DFT results

Calculations on ScIrGe in Pnma with DFT-r2SCAN (remark: metallic, and in good metals electrons carry most of the heat) yield a Wiedemann–Franz electronic thermal conductivity at 300 K of 7.5 W/mK, a ratio of bulk modulus to shear modulus of 2.13, a v_l of 5.12 km s⁻¹, a sound velocity v_T (shear mode) of 2.75 km s⁻¹, a mean sound velocity v_m of 3.07 km s⁻¹, a Debye temp. of 358 K and a κ_min of 0.91 W/mK.
With DFT-r2SCAN, we obtain for Ca2NiAuN in P4/mmm, no. 123 (remark: metallic, and in good metals electrons carry most of the heat) a Wiedemann–Franz electronic thermal conductivity at 300 K of 45 W/mK, a ratio of bulk modulus to shear modulus of 1.93, a v_l of 4.69 km s⁻¹, a sound velocity v_T (shear mode) of 2.60 km s⁻¹, a mean sound velocity v_m of 2.89 km s⁻¹, a Debye temp. of 330 K and a κ_min of 0.80 W/mK.
Calculations on Sr2Zn3Al in Cm, no. 8 with DFT-r2SCAN (remark: metallic, and in good metals electrons carry most of the heat) yield an electronic thermal conductivity at 300 K from the Wiedemann–Franz law (PBEsol) of 18 W/mK, a ratio of bulk modulus to shear modulus of 1.78, a v_l of 3.89 km s⁻¹, a sound velocity v_T (shear mode) of 2.21 km s⁻¹, a mean sound velocity v_m of 2.45 km s⁻¹, a Debye temp. of 253 K and a κ_min of 0.55 W/mK.
Calculations on Sr2Rh3Sn in R-3m with DFT-r2SCAN (remark: metallic, and in good metals electrons carry most of the heat) yield a Wiedemann–Franz electronic thermal conductivity at 300 K of 22 W/mK, a ratio of bulk modulus to shear modulus of 2.34, a v_l of 4.40 km s⁻¹, a sound velocity v_T (shear mode) of 2.29 km s⁻¹, a mean sound velocity v_m of 2.57 km s⁻¹, a Debye temp. of 279 K and a κ_min of 0.67 W/mK.
Calculations on Ba2ZnIn3 in Cm, no. 8 with DFT-r2SCAN (remark: metallic, and in good metals electrons carry most of the heat) yield a Wiedemann–Franz electronic thermal conductivity at 300 K of 12 W/mK, a ratio of bulk modulus to shear modulus of 1.49, a v_l of 3.23 km s⁻¹, a sound velocity v_T (shear mode) of 1.92 km s⁻¹, a mean sound velocity v_m of 2.13 km s⁻¹, a Debye temp. of 202 K and a κ_min of 0.40 W/mK.
Calculations on MgRh6Si4 in P-6m2, no. 187 with DFT-r2SCAN (remark: metallic, and in good metals electrons carry most of the heat) yield a Wiedemann–Franz electronic thermal conductivity at 300 K of 29 W/mK, a ratio of bulk modulus to shear modulus of 2.55, a v_l of 6.34 km s⁻¹, a sound velocity v_T (shear mode) of 3.22 km s⁻¹, a mean sound velocity v_m of 3.61 km s⁻¹, a Debye temp. of 445 K and a κ_min of 1.2 W/mK.
With DFT-r2SCAN, we obtain for ScMoGe in Pnma (remark: metallic, and in good metals electrons carry most of the heat) an electronic thermal conductivity at 300 K from the Wiedemann–Franz law (PBEsol) of 23 W/mK, a ratio of bulk modulus to shear modulus of 1.68, a v_l of 6.15 km s⁻¹, a sound velocity v_T (shear mode) of 3.54 km s⁻¹, a mean sound velocity v_m of 3.94 km s⁻¹, a Debye temp. of 452 K and a κ_min of 1.1 W/mK.
Calculations on HfZr3Si4 in Pm with DFT-r2SCAN (remark: metallic, and in good metals electrons carry most of the heat) yield a Wiedemann–Franz electronic thermal conductivity at 300 K of 37 W/mK, a ratio of bulk modulus to shear modulus of 1.51, a v_l of 6.52 km s⁻¹, a sound velocity v_T (shear mode) of 3.86 km s⁻¹, a mean sound velocity v_m of 4.28 km s⁻¹, a Debye temp. of 491 K and a κ_min of 1.2 W/mK.
Calculations on CaBe2Ge2-type NdNi2As2 with DFT-r2SCAN (remark: metallic, and in good metals electrons carry most of the heat) yield a Wiedemann–Franz electronic thermal conductivity at 300 K of 25 W/mK, a ratio of bulk modulus to shear modulus of 2.23, a v_l of 5.00 km s⁻¹, a sound velocity v_T (shear mode) of 2.65 km s⁻¹, a mean sound velocity v_m of 2.96 km s⁻¹, a Debye temp. of 346 K and a κ_min of 0.88 W/mK.
With DFT-r2SCAN, we obtain for Sc5Ru4Pd in P4/mmm, no. 123 (remark: metallic, and in good metals electrons carry most of the heat) a Wiedemann–Franz electronic thermal conductivity at 300 K of 95 W/mK, a ratio of bulk modulus to shear modulus of 2.48, a v_l of 5.49 km s⁻¹, a sound velocity v_T (shear mode) of 2.81 km s⁻¹, a mean sound velocity v_m of 3.15 km s⁻¹, a Debye temp. of 368 K and a κ_min of 0.95 W/mK.
With DFT-r2SCAN, we obtain for MgHf3N4 in Pm-3m, no. 221 (remark: metallic, and in good metals electrons carry most of the heat) a Wiedemann–Franz electronic thermal conductivity at 300 K of 45 W/mK, a ratio of bulk modulus to shear modulus of 1.36, a v_l of 6.74 km s⁻¹, a sound velocity v_T (shear mode) of 4.11 km s⁻¹, a mean sound velocity v_m of 4.53 km s⁻¹, a Debye temp. of 602 K and a κ_min of 1.7 W/mK.
With DFT-r2SCAN, we obtain for V4InGaC2 in P-6m2 (remark: metallic, and in good metals electrons carry most of the heat) a Wiedemann–Franz electronic thermal conductivity at 300 K of 26 W/mK, a ratio of bulk modulus to shear modulus of 1.45, a v_l of 7.05 km s⁻¹, a sound velocity v_T (shear mode) of 4.22 km s⁻¹, a mean sound velocity v_m of 4.67 km s⁻¹, a Debye temp. of 599 K and a κ_min of 1.6 W/mK.